clean copper (111) surface, ordered monolayer of the phosphonic acid C2H7O3P (R-PO(OH)2 → RPO3H* + ½ H2, R = ethyl), packing density 5.21 molecules/nm², 2 per supercell / BEEF-vdW on rev-vdW-DF2 geometries (remark: not checked against measurements) / ΔE_rxn per molecule (vs uncoated surface + gas, negative if favourable): -0.78 eV / Φ_bare: 4.99 eV
clean Cu2O(111), ordered monolayer of the carboxylic acid C11H5F17O2 (R-COOH → RCOO* + H*, R = 1H,1H,2H,2H-perfluorodecyl, H* on a surface anion), packing density 2.15 molecules/nm², 2 per supercell / rev-vdW-DF2 (remark: not checked against measurements; a non-stoichiometric surface may be more stable; protons moved, so the layer isn't quite the equation's product; includes a rearrangement of the surface) / ΔE_rxn per molecule (vs uncoated surface + gas, negative if favourable): -2.13 eV / reaction energy per unit area relative to the uncoated surface and gas-phase molecules (negative = favorable): -4.6 eV/nm²
clean molybdenum (110) surface, ordered monolayer of the alcohol C18H38O (R-OH → RO* + ½ H2, R = octadecyl), packing density 4.77 molecules/nm², 1 per supercell / r2SCAN+rVV10 on rev-vdW-DF2 geometries (remark: not checked against measurements) / ΔE_rxn per molecule (vs uncoated surface + gas, negative if favourable): -3.23 eV / Φ_bare: 4.76 eV
bare α-Al2O3(0001), ordered monolayer of the carboxylic acid C12H24O2 (R-COOH → RCOO* + H*, R = undecyl, H* on a surface anion), 5.11 molecules per nm², 1 per cell / BEEF-vdW on rev-vdW-DF2 geometries (remark: not checked against measurements) / ΔE_rxn per molecule (vs uncoated surface + gas, negative if favourable): -2.48 eV
(-111) face of bare monoclinic HfO2, ordered monolayer of the phosphonic acid C11H26NO3P (R-PO(OH)2 → RPO3H* + H*, R = 11-aminoundecyl, H* on a surface anion), packing density 2.29 molecules/nm², 1 per supercell / r2SCAN+rVV10 on rev-vdW-DF2 geometries (remark: not checked against measurements; protons moved, so the layer isn't quite the equation's product) / ΔE_rxn per molecule (vs uncoated surface + gas, negative if favourable): -4.84 eV
clean tungsten (110) surface, ordered monolayer of the phosphonic acid C12H27O3P (R-PO(OH)2 → RPO3H* + ½ H2, R = dodecyl), packing density 4.72 molecules/nm², 1 per supercell / rev-vdW-DF2 (remark: not checked against measurements) / ΔE_rxn per molecule (vs uncoated surface + gas, negative if favourable): -3.81 eV / reaction energy per unit area relative to the uncoated surface and gas-phase molecules (negative = favorable): -18.0 eV/nm² / Φ_bare: 5.07 eV
clean TiN(100), ordered monolayer of the thiol C4H10S (R-SH → RS* + ½ H2, R = butyl), packing density 4.48 molecules/nm², 2 per supercell / rev-vdW-DF2 (remark: not checked against measurements) / ΔE_rxn per molecule (vs uncoated surface + gas, negative if favourable): -1.42 eV / reaction energy per unit area relative to the uncoated surface and gas-phase molecules (negative = favorable): -6.4 eV/nm² / Φ_bare: 3.18 eV